Calculated properties

When the (110) surface of chalcopyrite MgSnAs2 in I-42d (4.3 Å film) is calculated with PBEsol, the electron affinity is 4.20 eV.
When the (110) surface plane of L10 NiPt (9.5 Å thick) is calculated with PBEsol, the magnetic moment is 0.53 μB/atom.